Computed values

tetragonal ADA (H₆AsNO₄), Sn substitutional on As, substitution level 1/4 by AM05 => total magnetization of the cell 1 Bohr magnetons
rhombohedral Fe₅Co₃ (R3̄m), Mn substitutional on Fe (next to 8 Fe), substitution level 1/20 by SOGGA => DOS within ~0.4 eV of EF 0.692 states/eV per atom, spin polarization near the Fermi level -27.42 %, total magnetization of the cell 73.6 Bohr magnetons, maximum spin magnetic moment on a single atom 2.745 Bohr magnetons
cubic TaCo₂Al (Fm3̄m), Mn substitutional on Co, substitution level 1/16 by r²SCAN+rVV10 (remark: doubtful) => DOS within ~0.4 eV of EF 0.234 states/eV per atom, spin polarization near the Fermi level 95.73 %, total magnetization of the cell 14 Bohr magnetons, maximum spin magnetic moment on a single atom 1.244 Bohr magnetons
orthorhombic TaNb₂Ru₅ (Pbam), (100) slab, film 13.5 angstroms in thickness by LDA => DOS within ~0.2 eV of EF 0.726 states/eV per atom
Pd2AuZn (Fm-3m) by WC => DOS within ~0.2 eV of EF 0.264 states/eV per atom, Fermi velocity averaged over the Fermi surface 7.642 10⁵ m/s
tetragonal La₂Pd₂In (P4/mbm), (100) slab, film 3.9 angstroms in thickness by r²SCAN+SOC => work function Φ 2.54 eV
iridium monoboride (IrB), slab model of the (100) surface, approx. thickness 8 Å, Co instead of the outermost Ir by TM => magnetization M 0.18 μB per atom
hexagonal Nb₃Te₄ (P6₃/m), Ca substitutional on Nb, substitution level 1/12 by r²SCAN+D3(BJ) => DOS within ~0.4 eV of EF 0.403 states/eV per atom
rhombohedral CdHg₃Se₃Te (R3m), neutral vacant Se site, calculated in a cell of 32 atoms by LDA => calculated max. energy gap near EF 0.514 eV, calculated gap between the highest occupied and lowest unoccupied levels 0.514 eV
monoclinic Mg₂Cr₂O₇ (C2/m), (110) slab, film 9.9 angstroms in thickness by HSE06 => magnetization M 0.18 μB per atom
monoclinic HfZrRuSi₂ (C2/m) by LDA (remark: doubtful: it includes the strain energy of another functional's geometry) => heat of formation -0.94 eV/atom
trigonal Pt₃Ag₂ (P3̄m1) by r²SCAN => a 2.766 Å, c-axis lattice parameter 11.99 Å, calculated density 16.74 g/cc, mean NN distance 2.766 Å, closest atom–atom distance 2.766 Å